Calculated properties

monoclinic Br₂CdO₂PbSr in Cm by r2SCAN shifted to the HSE06 gap → E_onset (direct absorption, α = 1/μm) 3.88 eV, calculated absorption edge offset above Eg 0.03 eV, E_onset (direct absorption, α = 10/μm) 4.52 eV, coefficient of direct absorption for 589 nm light 0.00 per μm, theoretical maximum power conversion efficiency of a 0.5 μm thick solar cell from direct absorption 0.1 %
Cs2PtICl3 in Amm2 by r2SCAN+rVV10 shifted to the HSE06 gap → E_onset (direct absorption, α = 1/μm) 3.89 eV, calculated absorption edge offset above Eg 0.95 eV, E_onset (direct absorption, α = 10/μm) 4.88 eV, coefficient of direct absorption for 589 nm light 0.00 per μm, theoretical maximum power conversion efficiency of a 0.5 μm thick solar cell from direct absorption 0.7 %
tetragonal Br₇Ca₂Rb₃ in I4/mmm by r2SCAN+rVV10 shifted to the HSE06 gap → E_onset (direct absorption, α = 1/μm) 5.59 eV, calculated absorption edge offset above Eg 0.26 eV, E_onset (direct absorption, α = 10/μm) 6.34 eV, coefficient of direct absorption for 589 nm light 0.00 per μm, theoretical maximum power conversion efficiency of a 0.5 μm thick solar cell from direct absorption 0.0 %
tetragonal O₆Pb₂TiZr in P4mm by r2SCAN shifted to the HSE06 gap → E_onset (direct absorption, α = 1/μm) 3.96 eV, calculated absorption edge offset above Eg 0.49 eV, E_onset (direct absorption, α = 10/μm) 4.44 eV, coefficient of direct absorption for 589 nm light 0.00 per μm, theoretical maximum power conversion efficiency of a 0.5 μm thick solar cell from direct absorption 0.0 %
triclinic C₁₈H₁₄N₂O₃S in P1̄ by r2SCAN+rVV10 shifted to the HSE06 gap → E_onset (direct absorption, α = 1/μm) 3.13 eV, calculated absorption edge offset above Eg 0.22 eV, E_onset (direct absorption, α = 10/μm) 3.16 eV, coefficient of direct absorption for 589 nm light 0.00 per μm, theoretical maximum power conversion efficiency of a 0.5 μm thick solar cell from direct absorption 3.7 %
tetragonal F₅OPRb₂ in I4mm by r2SCAN shifted to the HSE06 gap → E_onset (direct absorption, α = 1/μm) 6.90 eV, calculated absorption edge offset above Eg 0.20 eV, E_onset (direct absorption, α = 10/μm) 9.82 eV, coefficient of direct absorption for 589 nm light 0.00 per μm, theoretical maximum power conversion efficiency of a 0.5 μm thick solar cell from direct absorption 0.0 %
orthorhombic F₂K₅O₄Sb in Amm2 by r2SCAN shifted to the HSE06 gap → E_onset (direct absorption, α = 1/μm) 5.10 eV, calculated absorption edge offset above Eg 0.27 eV, E_onset (direct absorption, α = 10/μm) 5.44 eV, coefficient of direct absorption for 589 nm light 0.00 per μm, theoretical maximum power conversion efficiency of a 0.5 μm thick solar cell from direct absorption 0.0 %
orthorhombic Cl₆KPb₂Rb in Amm2 by r2SCAN+rVV10 shifted to the HSE06 gap → E_onset (direct absorption, α = 1/μm) 3.35 eV, calculated absorption edge offset above Eg 0.05 eV, E_onset (direct absorption, α = 10/μm) 4.00 eV, coefficient of direct absorption for 589 nm light 0.00 per μm, theoretical maximum power conversion efficiency of a 0.5 μm thick solar cell from direct absorption 1.9 %
triclinic C₈H₁₀BaN₄O₈ in P1̄ by r2SCAN+rVV10 shifted to the HSE06 gap → E_onset (direct absorption, α = 1/μm) 4.79 eV, calculated absorption edge offset above Eg 0.01 eV, E_onset (direct absorption, α = 10/μm) 4.82 eV, coefficient of direct absorption for 589 nm light 0.00 per μm, theoretical maximum power conversion efficiency of a 0.5 μm thick solar cell from direct absorption 0.0 %
C8H10N6O2 in P21/c by r2SCAN+rVV10 shifted to the HSE06 gap → E_onset (direct absorption, α = 1/μm) 3.69 eV, calculated absorption edge offset above Eg 0.02 eV, E_onset (direct absorption, α = 10/μm) 4.84 eV, coefficient of direct absorption for 589 nm light 0.00 per μm, theoretical maximum power conversion efficiency of a 0.5 μm thick solar cell from direct absorption 0.5 %
triclinic F₇K₂N in P1̄ by r2SCAN shifted to the HSE06 gap → E_onset (direct absorption, α = 1/μm) 4.60 eV, calculated absorption edge offset above Eg 0.08 eV, E_onset (direct absorption, α = 10/μm) 5.04 eV, coefficient of direct absorption for 589 nm light 0.00 per μm, theoretical maximum power conversion efficiency of a 0.5 μm thick solar cell from direct absorption 0.0 %
monoclinic BaSSe₂ in Cc by r2SCAN+rVV10 shifted to the HSE06 gap → E_onset (direct absorption, α = 1/μm) 2.96 eV, calculated absorption edge offset above Eg 0.40 eV, E_onset (direct absorption, α = 10/μm) 3.24 eV, coefficient of direct absorption for 589 nm light 0.00 per μm, theoretical maximum power conversion efficiency of a 0.5 μm thick solar cell from direct absorption 4.3 %